Ba2AuCuAs2 (#187), (11-20) slab, 8.8 Å thick film by vdW-DF-C09 -> electron affinity 2.4 eV
K2TlBr3 (#71), (010) slab, 9.8 Å thick film by HSE06 -> electron affinity 1.6 eV
NaBeP (#129), (100) slab, 5.6 Å thick film by PBEsol -> electron affinity 3.1 eV
RbScS2 (R-3m), (11-20) surface, 11.4 Å film by r2SCAN+D3(BJ)-ATM -> electron affinity 2.3 eV
YbBr2 (ytterbium(II) bromide) (#58), (110) slab, 9.3 Å thick film by r²SCAN (remark: 4f levels left out) -> electron affinity 2.7 eV
InSiO3 (#162), (11-20) slab, 4.8 Å thick film by r²SCAN -> electron affinity 4.5 eV
InBr3 (indium(III) bromide) (#12), isolated sheet, N = 3 layers by r2SCAN+D3(BJ) -> electron affinity 4.3 eV
Ga2O3 (gallium oxide) (#60), (010) slab, 7.5 Å thick film by HSE06 -> electron affinity 5.0 eV; vs lab value: Ga2O3 (C2/m): electron affinity = 4 eV
YHBrI (#160), isolated sheet, layer count 1 by rev-vdW-DF2 (remark: doubtful) -> electron affinity 3.1 eV
Y2Te3 (yttrium(III) telluride) (#70), (001) slab, 6.4 Å thick film by HISS -> electron affinity 3.3 eV
NaLiBe2As2 (#164), (11-20) slab, 9.5 Å thick film by TPSS -> electron affinity 3.1 eV
Mg2CdZnO4 (#8), (010) slab, 8.3 Å thick film by PBEsol -> electron affinity 4.1 eV
Ga2SeTe2 (#9), (010) slab, 7.0 Å thick film by LDA -> electron affinity 4.0 eV
Cs2GeCl4Br2 (#139), (100) slab, 11.1 Å thick film by r²SCAN -> electron affinity 4.8 eV
GeTe (germanium telluride) (#156), isolated sheet, N = 2 layers by vdW-DF-C09 (remark: doubtful) -> electron affinity 4.3 eV; vs lab value: GeTe (R3m): electron affinity = 4.2 eV (2e+20 carriers per cm³, from Al-Al2O3-GeTe junction, tunnelling)
Ag2CdSiSe2Te2 (Fmm2), (110) surface, 15.1 Å film by HSE06 -> electron affinity 4.0 eV